Within GGA-PBEsol, RhCo (P-6m2) is found to have a mean Fermi velocity of 3.296 10⁵ m/s, a shear modulus (Hill average) of 126.6 GPa, a Young's modulus (Hill average) of 323.8 GPa, an elastic constant C11 of 441.6 GPa, an elastic constant C12 of 168.0 GPa and an elastic constant C13 of 133.5 GPa. Within LDA, hcp Ni (P63/mmc) (remark: doubtful) is found to have a mean Fermi velocity of 1.885 10⁵ m/s. Within GGA-PBEsol, L11 NiCu is found to have a mean Fermi velocity of 3.482 10⁵ m/s. Within LDA, auricupride (AuCu3) (remark: doubtful) is found to have a mean Fermi velocity of 8.309 10⁵ m/s. Within vdW-DF-C09, Pt3Cd (Pm-3m) (remark: doubtful) is found to have a mean Fermi velocity of 3.972 10⁵ m/s. EuSnN2 (P3m1) was studied in GGA-PBE, where its mean Fermi velocity equals 0.867 10⁵ m/s and its largest spin moment on one atom equals 6.336 μB. Within PBE+D3(BJ), rock salt CdSe is found to have a mean Fermi velocity of 4.265 10⁵ m/s. LiAu3 (Pm-3m) was studied in revPBE, where its mean Fermi velocity equals 8.204 10⁵ m/s. V2ZnAl (P4/mmm) was studied in GGA-PBEsol (remark: doubtful), where its mean Fermi velocity equals 2.766 10⁵ m/s. Within PBE+D3(BJ), AuGaS2 (R3m) (remark: doubtful) is found to have a mean Fermi velocity of 3.245 10⁵ m/s. Within AM05, Ag is found to have a mean Fermi velocity of 13.84 10⁵ m/s. Within GGA-PBE, PdAu (R-3m) is found to have a mean Fermi velocity of 5.152 10⁵ m/s. Within GGA-PBEsol, HfN (P63/mmc) (remark: doubtful) is found to have a mean Fermi velocity of 5.175 10⁵ m/s. Within GGA-PBE, L12 HfAl3 (Pm-3m) (remark: doubtful) is found to have a mean Fermi velocity of 7.697 10⁵ m/s. Within revPBE, InGaNAs (P3m1) (remark: doubtful) is found to have a mean Fermi velocity of 3.336 10⁵ m/s. ordered Ta0.5Nb0.5As0.5P0.5 (Imm2) was studied in GGA-PBEsol (remark: doubtful), where its mean Fermi velocity equals 3.289 10⁵ m/s.